DFT results

bilayer of BiTeBr (Te-Bi-Br from the bottom) on BiTeBr (Br-Bi-Te from the bottom) sliding from AcB CaB to AcB AbC stacking, bottom-up stacking notation, uppercase anions; r2SCAN+rVV10 (remark: not checked against measurements); γDW (shear, Frenkel-Kontorova) 0.537 eV/nm; formation energy of a tensile domain wall within the FK model 0.886 eV/nm; tensile domain wall width (Frenkel-Kontorova model) 4.67 nm
α-In2Se3-structured In2S3 bilayer, back to back with the fourfold sides outermost, AbBcA BaCcB → AbBcA CbAaC sliding, biaxial strain of -4%, stacking sequence read from the bottom up, capital letters denote anions; rev-vdW-DF2 (remark: not checked against measurements; a layer's own planes slip at some shifts, so it may keep its form only by symmetry); γDW (shear, Frenkel-Kontorova) 0.644 eV/nm; formation energy of a tensile domain wall within the FK model 1.225 eV/nm; tensile domain wall width (Frenkel-Kontorova model) 7.09 nm